tetragonal PdCuAsSe (P4/nmm, No. 129) by PBEsol+DMFT => largest local d moment surviving at long times in the paramagnet 0.023 μB, maximum instantaneous local moment of a d shell 0.825 μB, quasiparticle mass enhancement 1.016
tetragonal LaMnFeSn2 intermetallic (I-4m2, No. 119) by PBEsol+DMFT (remark: not the ground state) => largest local d moment surviving at long times in the paramagnet 3.568 μB, maximum instantaneous local moment of a d shell 3.703 μB
Sr2Co2GaGe (P4mm) by PBEsol+DMFT => largest local d moment surviving at long times in the paramagnet 0.156 μB, maximum instantaneous local moment of a d shell 1.398 μB, quasiparticle mass enhancement 1.203
cubic TaRuBi intermetallic (F-43m, No. 216) by PBEsol+DMFT => largest local d moment surviving at long times in the paramagnet 0.000 μB, maximum instantaneous local moment of a d shell 1.441 μB